amorphous InGaZnO4 with a low mass density of 5.53 g cm⁻³, In atom (bonded to 6 O at 2.08 to 2.49 Å), quenched sample no. 1, free of defects; r2SCAN with semicore states (remark: such values missed their lab check, which had only other elements; a learned potential made the glass; the sign means little, as η is near 1); quadrupole coupling C_Q of ¹¹⁵In: -151 MHz
beta-Ga2O3 (C2/m), As on O's site, in its lowest form at each charge; DD-r2SCAN (remark: not checked against measurements); lowest principal value of the elastic dipole (positive if it expands the crystal) (charge +1, Fermi level at the valence band top): 11.2 eV; middle principal value of the elastic dipole (positive if it expands the crystal) (charge +1, Fermi level at the valence band top): 24.3 eV; highest principal value of the elastic dipole (positive if it expands the crystal) (charge +1, Fermi level at the valence band top): 26.6 eV
non-crystalline In-Ga oxide of metal composition In:Ga = 3:1, In atom (with a share of the trapped electrons; neighbours O at 2.06, 2.16, 2.27 and 2.47 Å; nearest metal In at 2.80 Å; 3.88 Å from the defect) at interstitial H (charge -1; as a hydroxyl; nearest metals In at 2.7 Å, In at 2.7 Å, In at 2.7 Å, In at 2.8 Å and In at 2.9 Å); HSE06 on r2SCAN geometries (remark: such values missed their lab check, which had only other elements; a learned potential made the glass; it may ionize in a larger cell; metals trap two of the electrons, and in HSE06 such forms are almost never as stable as charge +1); quadrupole coupling C_Q of ¹¹⁵In: -389 MHz; field-gradient asymmetry η: 0.80
amorphous In-Zn oxide (In:Zn = 1:2), O atom (bonded to 2 In and 2 Zn; 3.27 Å from the defect) at interstitial H (charge +1; as a hydroxyl; nearest metals Zn at 2.3 Å, In at 2.6 Å, In at 2.8 Å, In at 2.9 Å and Zn at 3.2 Å); HSE06 on r2SCAN geometries (remark: such values missed their lab check; a learned potential made the glass); quadrupole coupling C_Q of ¹⁷O: -1.50 MHz